First-principles data

formula & theory & remark & migration barrier of the pair of substitutional Cr and a vacancy on Au sites (along [1-45]) [eV] & migration barrier of the Cr interstitial or interstitialcy (along [-111]) [eV] & migration barrier of the Cr interstitial or interstitialcy (along [1-45]) [eV] \\
\hline
Cr solute diffusion along the fcc-Au Σ7 (321)/[-111] symmetric tilt GB & GGA-PBEsol & the same calculation in r2SCAN missed its lab check; may depend on the cell's width & 0.75 & 0.70 & 0.70 \\